At the transition-state theory on optB88-vdW//r2SCAN+rVV10 level, MoO2Cl2 adsorbed on a full inhibitor layer of pyrrole (bound by pyrrole → C4H4N* + ½ H2; 3.9 per nm²) on clean TiN (100) facet (1.78 nm² periodic slab, gas held at 10 Pa) (remark: not checked against measurements; the inhibitors move aside, over an unknown barrier; with estimated vibrations) shows a log10 of the equilibrium fractional coverage by the intact molecule, ignoring reactions (400 °C) of -0.8.
At the transition-state theory on optB88-vdW//r2SCAN+rVV10 level, tricarbonyl(1,3-cyclohexadiene)ruthenium adsorbed on a full inhibitor layer of butanal (bound by butanal → C4H7O* + ½ H2; 3.8 per nm²) on bare Ru(0001) (1.57 nm² cell, gas at 10 Pa) (remark: not checked against measurements; with estimated vibrations) shows a log10 of the equilibrium fractional coverage by the intact molecule, ignoring reactions (250 °C) of -6.6.
At the transition-state theory on r2SCAN+rVV10 level, MoO2Cl2 adsorbed on wurtzite-type CoO(0001) surface with a bridging OH coverage of 5.7 nm⁻² (model of the native oxide of Co) (1.40 nm² periodic slab, gas held at 10 Pa) (remark: not checked against measurements; includes a rearrangement of the surface) shows a log10 of the equilibrium fractional coverage by the intact molecule, ignoring reactions (250 °C) of 0.0.
According to transition-state theory on ωB97M-V//r2SCAN+rVV10, H2 adsorbed on a full inhibitor layer of methanesulfonic acid (bound by MeSO3H + OH* → CH3SO3* + H2O; 3.6 per nm²) on amorphous Al2O3 surface bearing 7.2 OH groups per nm² (1.11 nm² periodic slab, gas held at 10 Pa) (remark: r2SCAN+rVV10 missed its lab check on layers' densities and losses; one patch of a glass that a learned potential made; the reference surface relaxed to a lower form; the slab has a lower form) has a log10 of the equilibrium fractional coverage by the intact molecule, ignoring reactions (250 °C) of -7.7.
At the transition-state theory on r2SCAN+rVV10 level, MoCl5 adsorbed on a full inhibitor layer of butanal (bound by butanal → C4H7O* + ½ H2; 5.9 per nm²) on clean molybdenum (110) surface (1.54 nm² periodic slab, gas held at 10 Pa) (remark: not checked against measurements; each molecule is taken to wait as the bound ion; it binds more strongly between the inhibitors; the adsorbed precursor is ionized, so this holds only at about one per cell; with estimated vibrations) shows a log10 of the equilibrium fractional coverage by the intact molecule, ignoring reactions (400 °C) of -1.2.
According to transition-state theory on rev-vdW-DF2//r2SCAN+rVV10, HfI4 adsorbed on β-Si3N4(0001) slab carrying 6.0 OH and 6.0 NH surface groups per nm² (1.50 nm² periodic slab, gas held at 10 Pa) (remark: not checked against measurements; includes a surface proton's move; the slab has a lower form) has a log10 of the equilibrium fractional coverage by the intact molecule, ignoring reactions (250 °C) of -3.2.
According to transition-state theory on optB88-vdW//r2SCAN+rVV10, MoCl5 adsorbed on a full inhibitor layer of butanal (bound by butanal → C4H7O* + H*; 3.8 per nm²), less one molecule per cell, on bare C54 TiSi2(001) surface (1.57 nm² periodic slab, gas held at 10 Pa) (remark: not checked against measurements; a better pose may have been missed; the slab has a lower form; with estimated vibrations) has a log10 of the equilibrium fractional coverage by the intact molecule, ignoring reactions (400 °C) of -1.3.
According to transition-state theory on r2SCAN+rVV10, tricarbonyl(trimethylenemethane)ruthenium adsorbed on a full inhibitor layer of aniline (bound by aniline + OH* → C6H6N* + H2O; 2.3 per nm²), less one molecule per cell, on hydroxylated monoclinic ZrO2(-111) with 4.5 bridging OH nm⁻² (1.33 nm² periodic slab, gas held at 10 Pa) (remark: not checked against measurements; with estimated vibrations) has a log10 of the equilibrium fractional coverage by the intact molecule, ignoring reactions (250 °C) of -3.7.
At the transition-state theory on HSE06-D3(BJ)//r2SCAN+rVV10 level, MoO2Cl2 adsorbed on a full inhibitor layer of butyltrihydroxysilane (bound by Si(nBu)(OH)3 + H* → SiC4H11O2* + H2O; 2.8 per nm²) on amorphous SiO2 with 4.1 OH per nm² (1.45 nm² cell, gas at 10 Pa) (remark: not checked against measurements; one patch of a glass that a learned potential made; the slab has a lower form; with estimated vibrations) shows a log10 of the equilibrium fractional coverage by the intact molecule, ignoring reactions (400 °C) of -6.6.
According to transition-state theory on rev-vdW-DF2//r2SCAN+rVV10, tetrakis(dimethylamido)hafnium adsorbed on a full inhibitor layer of acetic acid (bound by AcOH + OH* → C2H3O2* + H2O; 4.1 per nm²) on amorphous MoO3 with an OH density of 4.1 nm⁻², as a model of native Mo oxide (1.46 nm² periodic slab, gas held at 10 Pa) (remark: not checked against measurements; a structure isn't fully relaxed; includes a rearrangement of the surface; one patch of a glass that a learned potential made; the reference layer relaxed to a lower form; with estimated vibrations) has a log10 of the equilibrium fractional coverage by the intact molecule, ignoring reactions (250 °C) of -6.7.
At the transition-state theory on r2SCAN+rVV10 level, HfCl4 adsorbed on a full inhibitor layer of C6H6 (bound by C6H6 → C6H5* + ½ H2; 2.7 per nm²) on bare W(110) (1.48 nm² cell, gas at 10 Pa) (remark: not checked against measurements; with estimated vibrations) shows a log10 of the equilibrium fractional coverage by the intact molecule, ignoring reactions (250 °C) of -8.2.
At the transition-state theory on ωB97M-V//r2SCAN+rVV10 level, methylsilane adsorbed on dimerized (100) face of Si0.5Ge0.5 (2×1 reconstruction, every dimer atom singly Cl-terminated) (1.22 nm² periodic slab, gas held at 10 Pa) (remark: not checked against measurements; one random arrangement of the alloy) shows a log10 of the equilibrium fractional coverage by the intact molecule, ignoring reactions (250 °C) of -8.8.
At the transition-state theory on HSE06-D3(BJ)//r2SCAN+rVV10 level, tetrakis(dimethylamido)hafnium adsorbed on a full inhibitor layer of ethanol (bound by EtOH + OH* → C2H5O* + H2O; 4.1 per nm²) on amorphous TiO2 surface bearing 4.1 OH groups per nm² (1.46 nm² periodic slab, gas held at 10 Pa) (remark: not checked against measurements; one patch of a glass that a learned potential made; with estimated vibrations) shows a log10 of the equilibrium fractional coverage by the intact molecule, ignoring reactions (250 °C) of -3.5.
According to transition-state theory on r2SCAN+rVV10, (cyclopentadienyl)tris(dimethylamido)hafnium adsorbed on a full inhibitor layer of bis(dimethylamino)dimethylsilane (bound by SiMe2(NMe2)2 + H* → SiC4H12N* + C2H7N; 1.7 per nm²) on amorphous HfO2 with 6.7 OH per nm² (1.19 nm² cell, gas at 10 Pa) (remark: not checked against measurements; one patch of a glass that a learned potential made; with estimated vibrations) has a log10 of the equilibrium fractional coverage by the intact molecule, ignoring reactions (250 °C) of -8.5.
At the transition-state theory on optB88-vdW//r2SCAN+rVV10 level, MoO2Cl2 adsorbed on a full inhibitor layer of butylphosphonic acid (bound by BuPO3H2 → PC4H10O3* + ½ H2; 5.4 per nm²) on bare Cu(111) (1.48 nm² cell, gas at 10 Pa) (remark: not checked against measurements; with estimated vibrations) shows a log10 of the equilibrium fractional coverage by the intact molecule, ignoring reactions (400 °C) of -10.2.
According to transition-state theory on r2SCAN+rVV10, tetrakis(dimethylamido)hafnium adsorbed on a full inhibitor layer of aniline (bound by aniline → C6H6N* + ½ H2; 4.3 per nm²) on clean NiAl (110) facet (0.92 nm² periodic slab, gas held at 10 Pa) (remark: not checked against measurements; with estimated vibrations) has a log10 of the equilibrium fractional coverage by the intact molecule, ignoring reactions (250 °C) of -8.7.
According to transition-state theory on rev-vdW-DF2//r2SCAN+rVV10, tricarbonyl(trimethylenemethane)ruthenium adsorbed on a full inhibitor layer of acetic acid (bound by AcOH → C2H3O2* + ½ H2; 6.8 per nm²), less one molecule per cell, on clean cobalt (0001) surface (1.47 nm² periodic slab, gas held at 10 Pa) (remark: not checked against measurements; with estimated vibrations) has a log10 of the equilibrium fractional coverage by the intact molecule, ignoring reactions (250 °C) of -8.7.
At the transition-state theory on HSE06-D3(BJ)//r2SCAN+rVV10 level, MoCl5 adsorbed on a full inhibitor layer of butanethiol (bound by BuSH + OH* → C4H9S* + H2O; 4.1 per nm²) on amorphous WO3 with 4.1 OH per nm² (a model of tungsten's native oxide) (1.46 nm² cell, gas at 10 Pa) (remark: not checked against measurements; one patch of a glass that a learned potential made; with estimated vibrations) shows a log10 of the equilibrium fractional coverage by the intact molecule, ignoring reactions (400 °C) of -7.5.
At the transition-state theory on ωB97M-V//r2SCAN+rVV10 level, SiCl4 adsorbed on amorphous Si2N2O surface terminated with 1.7 NH2, 3.4 OH and 3.4 NH groups per nm² (1.18 nm² periodic slab, gas held at 10 Pa) (remark: not checked against measurements; one patch of a glass that a learned potential made; the slab has a lower form) shows a log10 of the equilibrium fractional coverage by the intact molecule, ignoring reactions (250 °C) of -7.7.
At the transition-state theory on r2SCAN+rVV10 level, bis(cyclopentadienyl)ruthenium adsorbed on amorphous Ta2O5 surface bearing 4.7 OH groups per nm² (1.27 nm² periodic slab, gas held at 10 Pa) (remark: not checked against measurements; one patch of a glass that a learned potential made; the slab has a lower form) shows a log10 of the equilibrium fractional coverage by the intact molecule, ignoring reactions (250 °C) of -2.6.